DFT results

Task: estimate the r2SCAN meta-GGA result for Ba₂Rh₂Sn (C2/c).
Answer: D_calc 7.46 g/cc, decomposition energy (negative if stable) -4 meV atom⁻¹, cohesive energy Ec 4.14 eV/atom and electronic DOS g(EF) 0.59 per eV per atom